Relaxed structures from a DFT study of these cases:
- a 2-atom Ta cluster on bare rutile TiO2(110)
- a single Ta adatom on bare rutile TiO2(110)
- a 3-atom Ta cluster on bare rutile TiO2(110)
- a 4-atom Ta cluster on bare rutile TiO2(110)
- a 5-atom Ta cluster on bare rutile TiO2(110)
- a 6-atom Ta cluster on bare rutile TiO2(110)

They can include metastable forms and reference structures, such as a clean host or a free molecule. Learned potentials proposed many of the starting structures, and made any amorphous part.

A slab (H12O78Ta6Ti36, net moment 1 μB), relaxed in rev-vdW-DF2 with the first 54 atoms held:
132
Lattice="10.9719 0 0 3.3121 10.4601 0 0 0 28.6" pbc="T T F"
H 0.693 0.504 2
H 3.074 2.247 2
H 5.455 3.991 2
H 7.836 5.734 2
H 10.216 7.477 2
H 12.597 9.221 2
H 6.2 1.511 2.433
O 2.484 1.582 2.391
O 4.865 3.325 2.391
H 8.581 3.255 2.433
H 10.962 4.998 2.433
O 7.245 5.068 2.391
H 2.371 6.741 2.433
O 9.626 6.812 2.391
H 4.751 8.485 2.433
O 12.007 8.555 2.391
H 7.132 10.228 2.433
O 3.415 10.298 2.391
O 6.676 0.872 3.001
O 9.057 2.615 3.001
O 11.438 4.358 3.001
O 2.846 6.102 3.001
O 5.227 7.845 3.001
O 7.608 9.588 3.001
Ti 0 0 4.27
Ti 5.486 0 4.27
O 9.032 0.152 4.27
O 4.321 1.591 4.27
Ti 2.381 1.743 4.27
Ti 7.867 1.743 4.27
O 11.413 1.895 4.27
O 6.701 3.335 4.27
Ti 4.761 3.487 4.27
Ti 10.247 3.487 4.27
O 2.821 3.639 4.27
O 9.082 5.078 4.27
Ti 1.656 5.23 4.27
Ti 7.142 5.23 4.27
O 5.202 5.382 4.27
O 11.463 6.822 4.27
Ti 4.037 6.973 4.27
Ti 9.523 6.973 4.27
O 7.583 7.125 4.27
O 2.871 8.565 4.27
Ti 6.417 8.717 4.27
Ti 11.903 8.717 4.27
O 9.964 8.869 4.27
O 5.252 10.308 4.27
O 6.676 0.872 5.538
O 9.057 2.615 5.538
O 11.438 4.358 5.538
O 2.846 6.102 5.538
O 5.227 7.845 5.538
O 7.608 9.588 5.538
O 2.371 1.706 6.325
O 4.816 3.444 6.273
O 7.163 5.237 6.303
O 9.546 6.95 6.286
O 11.923 8.76 6.338
O 3.326 10.447 6.363
Ti 3.659 2.616 7.42
Ti 1.206 0.873 7.522
Ti 9.05 2.658 7.524
O 2.42 4.171 7.543
Ti 10.703 7.777 7.459
O 9.567 9.431 7.55
Ti 7.631 9.546 7.457
Ti 13.089 9.57 7.539
O 8.663 0.733 7.643
Ti 6.721 0.844 7.572
O 11.002 2.437 7.648
O 7.123 2.742 7.6
Ti 11.484 4.34 7.619
Ti 6.014 4.408 7.575
O 9.533 4.524 7.576
O 4.805 5.953 7.581
Ti 2.861 6.083 7.595
Ti 8.324 6.064 7.566
O 11.894 6.249 7.578
O 7.163 7.686 7.599
Ti 5.204 7.86 7.566
O 3.259 7.986 7.557
O 5.707 9.755 7.612
O 4.752 0.99 7.674
O 4.702 3.52 8.741
O 7.195 5.176 8.842
O 9.525 7.1 8.787
O 2.418 1.677 8.923
O 11.928 8.685 8.966
O 3.34 10.418 8.964
O 11.505 4.409 9.644
O 2.829 6.068 9.634
O 5.035 7.926 9.572
O 6.798 0.726 9.686
O 9.028 2.836 9.701
O 7.721 9.309 9.805
Ti 8.91 7.546 10.499
O 6.451 3.086 10.597
Ti 4.494 3.582 10.58
Ti 2.325 1.658 10.706
O 9.231 5.565 10.714
Ti 0.004 0.016 10.761
Ti 5.502 0.062 10.79
Ti 11.997 8.692 10.768
Ti 8.029 1.821 10.941
Ti 10.394 3.541 10.886
Ti 7.256 4.919 10.913
O 5.228 5.349 10.885
Ti 6.158 8.649 10.905
O 11.406 1.908 11.041
O 2.659 3.52 11.032
O 7.176 6.949 10.96
Ti 3.959 7.018 10.955
O 4.35 1.616 11.142
Ti 1.731 5.314 11.078
O 9.044 0.147 11.166
O 2.888 8.58 11.26
O 10.085 8.987 11.275
O 5.268 10.285 11.31
O 11.582 6.913 11.372
O 11.327 4.531 12.292
O 3.145 5.732 12.327
O 9.222 2.684 12.378
O 5.285 7.446 12.425
Ta 5.961 2.51 12.522
Ta 9.891 5.974 12.499
O 5.994 0.414 12.863
Ta 5.074 5.121 12.88
Ta 7.167 6.992 13.049
Ta 9.201 8.92 13.2
Ta 8.059 3.964 13.27
O 7.897 8.271 14.372

A slab (H12O78Ta6Ti36, net moment 2.4 μB), relaxed in PBEsol with the first 54 atoms held:
132
Lattice="10.9719 0 0 3.3121 10.4601 0 0 0 28.6" pbc="T T F"
H 0.693 0.504 2
H 3.074 2.247 2
H 5.455 3.991 2
H 7.836 5.734 2
H 10.216 7.477 2
H 12.597 9.221 2
H 6.2 1.511 2.433
O 2.484 1.582 2.391
O 4.865 3.325 2.391
H 8.581 3.255 2.433
H 10.962 4.998 2.433
O 7.245 5.068 2.391
H 2.371 6.741 2.433
O 9.626 6.812 2.391
H 4.751 8.485 2.433
O 12.007 8.555 2.391
H 7.132 10.228 2.433
O 3.415 10.298 2.391
O 6.676 0.872 3.001
O 9.057 2.615 3.001
O 11.438 4.358 3.001
O 2.846 6.102 3.001
O 5.227 7.845 3.001
O 7.608 9.588 3.001
Ti 0 0 4.27
Ti 5.486 0 4.27
O 9.032 0.152 4.27
O 4.321 1.591 4.27
Ti 2.381 1.743 4.27
Ti 7.867 1.743 4.27
O 11.413 1.895 4.27
O 6.701 3.335 4.27
Ti 4.761 3.487 4.27
Ti 10.247 3.487 4.27
O 2.821 3.639 4.27
O 9.082 5.078 4.27
Ti 1.656 5.23 4.27
Ti 7.142 5.23 4.27
O 5.202 5.382 4.27
O 11.463 6.822 4.27
Ti 4.037 6.973 4.27
Ti 9.523 6.973 4.27
O 7.583 7.125 4.27
O 2.871 8.565 4.27
Ti 6.417 8.717 4.27
Ti 11.903 8.717 4.27
O 9.964 8.869 4.27
O 5.252 10.308 4.27
O 6.676 0.872 5.538
O 9.057 2.615 5.538
O 11.438 4.358 5.538
O 2.846 6.102 5.538
O 5.227 7.845 5.538
O 7.608 9.588 5.538
O 2.384 1.751 6.301
O 4.768 3.494 6.312
O 7.151 5.239 6.301
O 9.579 6.996 6.295
O 11.911 8.724 6.338
O 14.26 10.427 6.297
Ti 1.136 0.81 7.422
Ti 3.564 2.599 7.448
Ti 5.982 4.377 7.447
Ti 8.426 6.146 7.423
Ti 6.68 0.881 7.491
O 4.727 1.032 7.53
Ti 9.074 2.631 7.508
O 7.122 2.786 7.528
O 9.52 4.523 7.54
Ti 2.84 6.117 7.512
Ti 7.596 9.583 7.507
O 5.659 9.731 7.546
O 8.617 0.729 7.595
O 11.005 2.45 7.552
O 2.435 4.2 7.601
Ti 11.456 4.342 7.647
O 4.795 5.927 7.603
O 11.89 6.236 7.597
O 7.188 7.689 7.557
Ti 5.246 7.831 7.649
Ti 10.777 7.892 7.611
O 3.312 7.989 7.603
O 9.55 9.446 7.598
Ti 13.049 9.549 7.614
O 0.019 0.033 8.817
O 2.412 1.686 8.831
O 7.2 5.195 8.83
O 9.499 6.977 8.816
O 4.787 3.465 8.854
O 11.957 8.659 8.888
O 6.602 0.986 9.519
O 9.055 2.741 9.566
O 11.423 4.311 9.639
O 5.283 7.857 9.638
O 7.497 9.636 9.567
O 2.823 6.147 9.654
Ti 2.442 1.707 10.598
Ti 4.715 3.563 10.619
Ti 7.17 5.171 10.598
Ti 5.365 0.095 10.656
O 8.962 0.143 10.737
Ti 10.997 0.202 10.667
Ti 7.827 1.898 10.658
Ti 9.335 7.018 10.666
O 10.005 8.941 10.736
O 2.801 3.558 10.861
Ti 1.715 5.192 10.887
O 5.295 5.386 10.862
O 11.312 6.697 10.862
Ti 4.071 6.916 10.889
O 3.046 8.681 10.862
O 4.348 1.658 11.046
O 11.524 1.995 11.008
O 6.641 3.338 11.046
Ti 10.265 3.503 11.014
O 7.464 7.059 11.01
Ti 11.998 8.6 11.023
Ti 6.412 8.715 11.014
O 9.053 5.13 11.104
O 5.222 10.359 11.104
O 6.824 0.681 12.153
O 9.093 2.341 12.152
O 3.245 5.568 12.194
O 7.869 9.479 12.154
O 11.299 4.508 12.292
O 5.134 8.029 12.291
Ta 8.831 0.349 12.723
Ta 9.845 9.13 12.722
Ta 10.972 6.426 12.849
Ta 3.405 8.921 12.85
Ta 2.481 6.611 13.578
Ta 12.003 8.588 14.267

A slab (H12O78Ta6Ti36, net moment 2.4 μB), relaxed in rev-vdW-DF2 with the first 54 atoms held:
132
Lattice="10.9719 0 0 3.3121 10.4601 0 0 0 28.6" pbc="T T F"
H 0.693 0.504 2
H 3.074 2.247 2
H 5.455 3.991 2
H 7.836 5.734 2
H 10.216 7.477 2
H 12.597 9.221 2
H 6.2 1.511 2.433
O 2.484 1.582 2.391
O 4.865 3.325 2.391
H 8.581 3.255 2.433
H 10.962 4.998 2.433
O 7.245 5.068 2.391
H 2.371 6.741 2.433
O 9.626 6.812 2.391
H 4.751 8.485 2.433
O 12.007 8.555 2.391
H 7.132 10.228 2.433
O 3.415 10.298 2.391
O 6.676 0.872 3.001
O 9.057 2.615 3.001
O 11.438 4.358 3.001
O 2.846 6.102 3.001
O 5.227 7.845 3.001
O 7.608 9.588 3.001
Ti 0 0 4.27
Ti 5.486 0 4.27
O 9.032 0.152 4.27
O 4.321 1.591 4.27
Ti 2.381 1.743 4.27
Ti 7.867 1.743 4.27
O 11.413 1.895 4.27
O 6.701 3.335 4.27
Ti 4.761 3.487 4.27
Ti 10.247 3.487 4.27
O 2.821 3.639 4.27
O 9.082 5.078 4.27
Ti 1.656 5.23 4.27
Ti 7.142 5.23 4.27
O 5.202 5.382 4.27
O 11.463 6.822 4.27
Ti 4.037 6.973 4.27
Ti 9.523 6.973 4.27
O 7.583 7.125 4.27
O 2.871 8.565 4.27
Ti 6.417 8.717 4.27
Ti 11.903 8.717 4.27
O 9.964 8.869 4.27
O 5.252 10.308 4.27
O 6.676 0.872 5.538
O 9.057 2.615 5.538
O 11.438 4.358 5.538
O 2.846 6.102 5.538
O 5.227 7.845 5.538
O 7.608 9.588 5.538
O 2.381 1.739 6.316
O 4.768 3.495 6.322
O 7.158 5.243 6.317
O 9.565 7.002 6.32
O 14.261 10.438 6.32
O 11.912 8.723 6.359
Ti 1.133 0.824 7.456
Ti 6.684 0.877 7.494
O 4.726 1.034 7.548
Ti 3.564 2.602 7.472
O 7.117 2.785 7.542
Ti 5.981 4.376 7.473
Ti 2.843 6.101 7.514
Ti 8.416 6.151 7.454
O 8.619 0.725 7.628
O 11.005 2.45 7.584
Ti 9.065 2.629 7.552
O 2.422 4.191 7.586
Ti 11.441 4.349 7.621
O 9.51 4.526 7.56
O 4.809 5.938 7.595
O 11.887 6.242 7.598
O 7.188 7.688 7.587
Ti 5.244 7.846 7.585
Ti 10.784 7.891 7.646
O 3.31 7.993 7.605
O 9.55 9.442 7.631
Ti 13.051 9.545 7.649
Ti 7.6 9.59 7.557
O 5.661 9.741 7.562
O 0.024 0.007 8.881
O 2.405 1.726 8.879
O 4.777 3.478 8.891
O 7.173 5.201 8.883
O 9.525 6.961 8.879
O 11.954 8.662 8.941
O 6.596 1.005 9.538
O 9.046 2.734 9.607
O 11.416 4.334 9.648
O 2.844 6.085 9.577
O 7.507 9.643 9.62
O 5.277 7.876 9.657
Ti 5.386 0.113 10.69
Ti 11.006 0.181 10.735
Ti 2.414 1.739 10.657
Ti 7.811 1.893 10.733
Ti 4.742 3.53 10.677
Ti 7.146 5.203 10.661
Ti 4.098 6.916 10.724
Ti 9.346 7.011 10.73
O 8.967 0.169 10.827
O 9.974 8.945 10.824
Ti 1.655 5.132 10.859
O 11.482 1.999 11.045
O 2.827 3.606 11.046
O 5.244 5.388 11.022
O 11.4 6.735 11.039
O 7.475 7.105 11.031
O 2.989 8.586 11.042
O 4.335 1.652 11.11
O 6.644 3.349 11.136
Ti 10.201 3.493 11.109
Ti 11.968 8.643 11.133
O 5.232 10.37 11.133
O 9.047 5.134 11.155
Ti 6.417 8.759 11.163
O 3.007 5.928 12.12
O 6.798 0.706 12.193
O 7.827 9.511 12.245
O 9.09 2.379 12.253
O 11.308 4.532 12.346
O 5.116 8.041 12.348
Ta 8.819 0.362 12.838
Ta 9.825 9.141 12.836
Ta 10.955 6.452 13.024
Ta 3.378 8.93 13.025
Ta 2.444 6.656 13.786
Ta 11.944 8.653 14.462
